| compound | space group | system | theory | E_form [eV/atom] |
|---|---|---|---|---|
| CrVO4-type VPO4 | #63 | - | r2SCAN+U+rVV10 | -2.56 |
| La7MgInAl7O24 | #1 | - | r2SCAN | -3.34 |
| Bi8Ge5SiO24 | I-4 | - | r2SCANh | -1.69 |
| KCOF3 | P21/c | - | r2SCAN+rVV10 | -2.18 |
| NaZn2GaTe4 | #121 | - | r2SCAN+rVV10 | -0.56 |
| HoAuPb | #216 | - | r2SCAN | -0.82 |
| CaHg15Be16Te32 | #82 | - | HSEsol | -0.40 |
| Hg5In2Se8 | I-4m2 | - | r2SCAN+rVV10 | -0.39 |
| ScTaN2 | P63/mmc | - | r2SCAN+rVV10 | -1.95 |
| NaSrHfSbO6 | #216 | - | HSE06 | -2.53 |
| Bi2In3GaSe9 | P21/m | no spin | r2SCAN+rVV10 | -0.59 |
| HfTa2Te6 | C2/m | - | r2SCAN+D4 | -0.57 |
| CaCuSi2 | #63 | - | r2SCAN | -0.42 |
| Nb3Te2 | I4/mmm | - | vdW-DF3-opt2 | -0.34 |
| TlCu23Ta8Se32 | P-42m | - | r2SCANh | -0.62 |
| Cs2VSe3 | #63 | - | r2SCAN+rVV10 | -1.28 |